DFT results

tetragonal ZrNbNi12Sb2 in I4/mmm was studied in PET-OMat-S (machine-learned potential), where its G_Hill equals 61.98 GPa, its VRH Young's modulus equals 165.0 GPa, its elastic modulus C11 equals 216.9 GPa, its elastic modulus C12 equals 137.9 GPa, its elastic modulus C13 equals 128.8 GPa and its elastic modulus C33 equals 240.9 GPa.
Within AM05, hexagonal KCoO2 in P63/mmc is found to have a G_Hill of 81.10 GPa, a VRH Young's modulus of 203.5 GPa, an elastic modulus C11 of 267.2 GPa, an elastic modulus C12 of 90.31 GPa and an elastic modulus C13 of 69.39 GPa.
Within MACE-MPA-0 (machine-learned potential), tetragonal Sr2MgBN3 in P4/mmm is found to have a G_Hill of 25.31 GPa, a VRH Young's modulus of 68.85 GPa, an elastic modulus C11 of 150.9 GPa, an elastic modulus C12 of 34.53 GPa, an elastic modulus C13 of 67.77 GPa and an elastic modulus C33 of 99.21 GPa.
V2RhAuNi8 in P-4m2 was studied in MACE-MPA-0 (machine-learned potential), where its G_Hill equals 94.96 GPa, its VRH Young's modulus equals 249.2 GPa, its elastic modulus C11 equals 364.6 GPa, its elastic modulus C12 equals 146.9 GPa, its elastic modulus C13 equals 164.1 GPa and its elastic modulus C33 equals 311.8 GPa.
cubic Ti3NbN in Pm-3m was studied in PET-OMat-S (machine-learned potential), where its G_Hill equals 66.69 GPa, its VRH Young's modulus equals 176.5 GPa, its elastic modulus C11 equals 240.5 GPa, its elastic modulus C12 equals 129.1 GPa, its elastic modulus C44 equals 75.23 GPa and its VRH Poisson's ratio equals 0.323.
tetragonal CrRh2Ni9 in P4/mmm was studied in SevenNet-l3i5 (machine-learned potential), where its G_Hill equals 76.55 GPa, its VRH Young's modulus equals 204.1 GPa, its elastic modulus C11 equals 271.7 GPa, its elastic modulus C12 equals 168.0 GPa, its elastic modulus C13 equals 175.1 GPa and its elastic modulus C33 equals 257.9 GPa.
Within CHGNet 0.3.0 (machine-learned potential), tetragonal Ac2CrAlO6 in P4/mmm (remark: not the ground state) is found to have a G_Hill of 71.96 GPa, a VRH Young's modulus of 190.2 GPa, an elastic modulus C11 of 291.4 GPa, an elastic modulus C12 of 136.5 GPa, an elastic modulus C13 of 126.7 GPa and an elastic modulus C33 of 241.4 GPa.
Within MACE-MPA-0 (machine-learned potential), trigonal HfZr2S6 in P-3m1 is found to have a G_Hill of 58.33 GPa, a VRH Young's modulus of 142.2 GPa, an elastic modulus C11 of 271.5 GPa, an elastic modulus C12 of 50.08 GPa, an elastic modulus C13 of 8.11 GPa and an elastic modulus C33 of 137.8 GPa.
MnFe2CoNi in P4mm was studied in PET-OMat-S (machine-learned potential), where its G_Hill equals 60.28 GPa, its VRH Young's modulus equals 156.3 GPa, its elastic modulus C11 equals 238.9 GPa, its elastic modulus C12 equals 15.82 GPa, its elastic modulus C13 equals 116.3 GPa and its elastic modulus C33 equals 196.2 GPa.
Within DFT-PBEsol, trigonal Mg3Zn3S4Te2 in P3m1 is found to have a G_Hill of 17.77 GPa, a VRH Young's modulus of 48.10 GPa, an elastic modulus C11 of 81.82 GPa, an elastic modulus C12 of 41.08 GPa, an elastic modulus C13 of 35.16 GPa and an elastic modulus C33 of 107.0 GPa.
Within MACE-MPA-0 (machine-learned potential), Ba3Bi2N7 in I4/mmm is found to have a G_Hill of 25.40 GPa, a VRH Young's modulus of 67.94 GPa, an elastic modulus C11 of 114.4 GPa, an elastic modulus C12 of 46.78 GPa, an elastic modulus C13 of 37.19 GPa and an elastic modulus C33 of 159.6 GPa.
Ir8Cu in I4/mmm was studied in PET-OMat-S (machine-learned potential), where its G_Hill equals 158.4 GPa, its VRH Young's modulus equals 404.1 GPa, its elastic modulus C11 equals 511.9 GPa, its elastic modulus C12 equals 181.2 GPa, its elastic modulus C13 equals 207.0 GPa and its elastic modulus C33 equals 488.2 GPa.
rhombohedral Li3CuF6 in R3 was studied in SevenNet-0 (machine-learned potential), where its G_Hill equals 22.74 GPa, its VRH Young's modulus equals 59.70 GPa, its elastic modulus C11 equals 90.90 GPa, its elastic modulus C12 equals 39.77 GPa, its elastic modulus C13 equals 33.07 GPa and its elastic modulus C33 equals 85.93 GPa.
Within DFT-PBEsol, tetragonal Ag5Cu3 in I4mm (remark: doubtful) is found to have a G_Hill of 37.29 GPa, a VRH Young's modulus of 102.3 GPa, a VRH Poisson's ratio of 0.371, a polycrystalline longitudinal elastic wave velocity vl of 4.207 km/s, a speed of sound (shear waves, polycrystal) of 1.903 km/s and a Debye temperature derived from elastic moduli of 260.7 K.
tetragonal Y2Cu4Sb5 in I4/mmm was studied in PET-OMAD-S (machine-learned potential), where its G_Hill equals 24.24 GPa, its VRH Young's modulus equals 65.98 GPa, its elastic modulus C11 equals 126.3 GPa, its elastic modulus C12 equals 55.00 GPa, its elastic modulus C13 equals 64.18 GPa and its elastic modulus C33 equals 95.73 GPa.
Within DFT-r2SCAN, trirutile Ta2VO6 (remark: not the ground state) is found to have a G_Hill of 94.85 GPa, a VRH Young's modulus of 247.5 GPa, an elastic modulus C11 of 274.3 GPa, an elastic modulus C12 of 194.3 GPa, an elastic modulus C13 of 144.7 GPa and an elastic modulus C33 of 392.4 GPa.
trigonal Y2S3 in P-3m1 was studied in LDA+SOC, where its G_Hill equals 20.38 GPa, its VRH Young's modulus equals 56.19 GPa, its elastic modulus C11 equals 105.8 GPa, its elastic modulus C12 equals 71.80 GPa and its elastic modulus C13 equals 63.63 GPa.
orthorhombic ZrTaPt8 in Cmmm was studied in EAM (force field), where its G_Hill equals 25.49 GPa, its VRH Young's modulus equals 73.14 GPa, its VRH Poisson's ratio equals 0.435, its polycrystalline longitudinal elastic wave velocity vl equals 3.430 km/s, its speed of sound (shear waves, polycrystal) equals 1.165 km/s and its Debye temperature derived from elastic moduli equals 155.9 K.
Within rVV10, CO2 in P42/mnm is found to have a G_Hill of 4.58 GPa, a VRH Young's modulus of 11.92 GPa, an elastic modulus C11 of 11.36 GPa, an elastic modulus C12 of 8.70 GPa and an elastic modulus C13 of 8.88 GPa. As measured, CO2 (solid, Pa-3) has a Young's modulus of 13.12 GPa (80 K).
Within SevenNet-l3i5+D3(BJ) (machine-learned potential), triclinic C18H15IF3NO in P1 is found to have a G_Hill of 4.33 GPa, a VRH Young's modulus of 11.52 GPa and a VRH Poisson's ratio of 0.331.
Within DFT-r2SCAN, hexagonal BaAgBi in P63/mmc is found to have a G_Hill of 24.67 GPa, a VRH Young's modulus of 60.95 GPa, an elastic modulus C11 of 89.38 GPa, an elastic modulus C12 of 31.54 GPa, an elastic modulus C13 of 18.95 GPa and an elastic modulus C33 of 48.17 GPa.
Within PET-OMAD-S (machine-learned potential), In3AlP3Bi in Pm is found to have a G_Hill of 23.63 GPa, a VRH Young's modulus of 62.18 GPa, a VRH Poisson's ratio of 0.315, a polycrystalline longitudinal elastic wave velocity vl of 4.089 km/s, a speed of sound (shear waves, polycrystal) of 2.124 km/s and a Debye temperature derived from elastic moduli of 236.8 K.
Within PET-OMat-S (machine-learned potential), orthorhombic Ta3Nb2Ru3 in Cmmm is found to have a G_Hill of 82.95 GPa, a VRH Young's modulus of 221.5 GPa, a VRH Poisson's ratio of 0.335, a polycrystalline longitudinal elastic wave velocity vl of 5.075 km/s, a speed of sound (shear waves, polycrystal) of 2.527 km/s and a Debye temperature derived from elastic moduli of 331.7 K.
Within DFT-r2SCAN, In7As4Sb3 in R3 is found to have a G_Hill of 25.22 GPa, a VRH Young's modulus of 64.82 GPa, an elastic modulus C11 of 88.95 GPa, an elastic modulus C12 of 33.62 GPa, an elastic modulus C13 of 28.02 GPa and an elastic modulus C33 of 94.92 GPa.